First-principles data

According to r2SCAN, decohesion at a (111) layer of ruthenium atoms substituting for copper in copper (Cu) in Fm-3m (ruthenium sheet concentration 4.52/nm², equivalent to 1 in every 4 primitive planar cells, neutral supercell, split at an interlayer distance of 2.06 Å) has a rigid separation energy (at a rigid opening of 0.25 Å) of 0.316 J/m², a rigid separation energy (at a rigid opening of 0.45 Å) of 0.786 J/m², a rigid separation energy (at a rigid opening of 0.65 Å) of 1.264 J/m², a rigid separation energy (at a rigid opening of 0.9 Å) of 1.790 J/m², a rigid separation energy (at a rigid opening of 1.4 Å) of 2.532 J/m² and a rigid separation energy (at a rigid opening of 2.2 Å) of 3.097 J/m².